Calculated properties

Within r²SCAN+rVV10, Bi-doped antipolar orthorhombic Pbca HfO2 with 12.5% Bi on the cation sites and 3.12% charge-compensating O vacancies on the O sites (cell and ions relaxed to zero stress, single Hf28Bi4O62 SQS cell) is found to have an ECN of Bi of 5.6, an average bond distance of Bi to its bonded neighbors of 2.283 Å, an ECN of Hf of 6.6, an average bond distance of Hf to its bonded neighbors of 2.128 Å, an ECN of O of 3.3 and an average bond distance of O to its bonded neighbors of 2.137 Å.